Calculated properties

We ran r2SCAN with HSE06 band edges on O vacancy in La2(SeO3)3 (space group Pnma) (site 8d at 0.07 0.04 0.85, in the growth that favours it most) (remark: further charges may be stable) and found that its energy of formation for net charge +2 with the electron chemical potential at the VBM is -2.82 eV, its energy of formation for net charge +1 with the electron chemical potential at the VBM is -1.43 eV and its energy of formation for net charge 0 with the electron chemical potential at the VBM is 0.76 eV.

We ran HSE06 on a H(i) center in kermesite (Sb2OS2) (space group P-1) and found that its (+/0) charge transition level above the VBM is 1.94 eV and its donor ionization energy (+/0) is 0.01 eV.

We ran r2SCAN with HSE06 band edges on Rh vacancy in BaRh2Ge4S6 (space group Pbca) (in the growth that favours it most) and found that its defect formation energy at mid-gap is 2.40 eV.

We ran r2SCAN on the (010) In2PdLa surface (space group Cmcm) (La-terminated, with 2 In beneath) and found that its out-of-plane displacement of outer lanthanum atoms (positive away from the slab centre) is -0.22 Å.

We ran r2SCAN on the (0001) Al4PtCeGe2 surface (space group R-3m) (Al-terminated, with Ge beneath) and found that its work function is 4.09 eV.

When a F(O) center in Hf7Ca2O16 (space group R-3) (18f position, fractional coordinates 0.01, 0.29, 0.96, synthesis conditions most favouring the defect) is calculated with r2SCAN with HSE06 band edges (remark: further charges may be stable), the energy of formation for net charge +1 with the electron chemical potential at the VBM is -3.91 eV.

When the (001) BeNa2GeO4 surface (space group P2_1/c) (O-terminated, with Be beneath, from the bulk band edges) is calculated with HSE06, the ionization potential is 7.20 eV.

We ran r2SCAN on the (110) Ir3Si7 surface (space group Im-3m) (Si-terminated, with IrSi2 beneath, from the bulk band edges) and found that its electron affinity χ is 4.26 eV.

We ran r2SCAN on the (001) In5CoDy surface (space group P4/mmm) (terminated by 2 In, with Co beneath and, on the other side, DyIn-terminated, with 2 In beneath) and found that its mean specific surface energy is 0.92 J m-2 and its directionally averaged mean tensile surface stress f is 1.7 N/m.

When the (001) Ni4Ta5P4 surface (space group I4/m) (Ni4Ta5P4-terminated, with Ni4Ta5P4 beneath) is calculated with r2SCAN, the out-of-plane displacement of outer nickel atoms (positive away from the slab centre) is -0.11 Å, the out-of-plane displacement of outer tantalum atoms (positive away from the slab centre) is -0.18 Å and the out-of-plane displacement of outer phosphorus atoms (positive away from the slab centre) is 0.15 Å.

When the (100) GeTaS3 surface (space group Pnma) (Ge-terminated, with S beneath) is calculated with r2SCAN+rVV10, the surface energy per unit area is 0.16 J m-2.

We ran r2SCAN+rVV10 on CrSnSe4 (space group C2/m) and found that its out-of-plane distance between a layer's outermost nuclei is 3.17 Å, its bulk layer spacing d is 5.85 Å and its closest atomic contact between neighboring layers is 3.60 Å.